r²SCAN predicts that SrCaMg2Sn2 (#164) has a plasma frequency of 2.07 eV, a rms Fermi velocity of 6.08 ×10⁵ m/s, a resistivity times mean free path of 72.2 ×10⁻¹⁶ Ω m², a lowest plasma frequency of 2.06 eV, a highest plasma frequency of 2.07 eV and a resistivity times mean free path along best axis of 71.1 ×10⁻¹⁶ Ω m².

r²SCAN predicts that FeNi2InN (#123) has a plasma frequency of 2.73 eV, a rms Fermi velocity of 4.00 ×10⁵ m/s, a resistivity times mean free path of 27.5 ×10⁻¹⁶ Ω m², a lowest plasma frequency of 2.67 eV, a highest plasma frequency of 2.85 eV and a resistivity times mean free path along best axis of 23.7 ×10⁻¹⁶ Ω m².

r²SCAN gives Sr4Al5 (P63/mmc) a plasma frequency of 2.38 eV, a rms Fermi velocity of 3.50 ×10⁵ m/s, a resistivity times mean free path of 31.8 ×10⁻¹⁶ Ω m², a lowest plasma frequency of 2.23 eV, a highest plasma frequency of 2.66 eV and a resistivity times mean free path along best axis of 26.3 ×10⁻¹⁶ Ω m².

r²SCAN predicts that FeNi (#12) has a plasma frequency of 6.45 eV, a rms Fermi velocity of 4.84 ×10⁵ m/s, a resistivity times mean free path of 7.80 ×10⁻¹⁶ Ω m², a lowest plasma frequency of 5.86 eV, a highest plasma frequency of 7.16 eV and a resistivity times mean free path along best axis of 5.56 ×10⁻¹⁶ Ω m².